Zr (zirconium) (P63/mmc), decohesion between adjacent (0001) planes, cut across the 2.58 Å interlayer gap / RPBE on rescaled r²SCAN geometries (remark: not checked against measurements; may be of another magnetic state) / relaxed work of separation W_sep in the 1×1 surface cell (both surfaces combined) 3.02 J/m^2 / ideal work of separation W_sep to create two unrelaxed surfaces 3.17 J/m^2 / maximum traction under rigid separation (estimated at the r2SCAN peak-traction opening) 16.0 GPa
Ni(CO)4* → Ni(CO)3* + CO* on Si-terminated NiSi2(111) with 15.6 preadsorbed Si atoms/nm², in-plane cell area 1.15 nm² / r²SCAN+rVV10//rev-vdW-DF2 (remark: the same calculation in rev-vdW-DF2 missed its lab check on clean surfaces' barriers; it binds differently on the clean surface) / change in transition-state energy from the clean surface, with both energies relative to the gas 0.32 eV